- WMoAl2 (Cmmm): DFT-HSE06 N(E) within ~0.2 eV of EF 0.460 states/eV per atom, Fermi-surface average of vF 8.128 10⁵ m/s
- Na2 S4 Sc1 Y1 (P2/m): r2SCAN+D3(BJ) average electronic part of the relative permittivity 5.099, directionally averaged long-wavelength refractive index 2.258
- Ag2 Ba1 Ni3 (P6/mmm): DFT-PBEsol incompressibility 101 GPa
- B2 C1 La1 Rh2 (I4/mmm): DFT-HSE06 cell volume per atom 12.8 Å3/atom
- Hf1 Mg1 Pt4 Zn2 (P4/mmm), fixed MgHfRh4Zn2 cell: GAM theoretical bandgap energy 0.00 eV
- Ag1 Au4 In1 (C2/m), under uniaxial strain of +1.6% in the [001] direction: DFT-r2SCAN lowest q = 0 optical phonon frequency ν_opt (minus sign if imaginary) 39.48 1/cm
- Au1 N1 Ti3 (P6_3/mmc): DFT-PBEsol ΔHf -1.05 eV per atom
- Cs3 O2 S2 Ta1 (Imm2), at a pressure of 2 GPa: TASK theoretical bandgap energy 4.93 eV
- Cd1 Hg3 Mg2 Sc6 (Cmmm), fixed Mg2CdSc6Zn3 cell: DFT-r2SCAN lowest q = 0 optical phonon frequency ν_opt (minus sign if imaginary) 48.80 1/cm
- PdAl (P213): EAM (force field) (remark: without LO-TO splitting) highest phonon wavenumber at q = 0 (without LO–TO splitting) 293 1/cm
- Mg2CaI6 (C2/m): rVV10 theoretical bandgap energy 3.14 eV
- Au1 In4 Pd1 (P4/mmm): LAK (remark: doubtful: it includes the strain energy of another functional's geometry) ΔHf -0.33 eV per atom